Simulation summary

K5ClBr4 [No. 139] by HSE06 hybrid DFT -> calculated minimum direct band gap 5.550 eV
IrHf2NbO8 [No. 35] by MACE-MPA-0 (machine-learned potential) -> G_Hill 77.32 GPa, Young's modulus E in the Hill approximation 207.1 GPa, Poisson's ratio (Voigt–Reuss–Hill average) 0.339, longitudinal wave velocity of the polycrystalline aggregate 6.056 km s⁻¹, polycrystalline shear wave velocity 2.989 km s⁻¹, elastic Debye temperature θ_D 432.6 K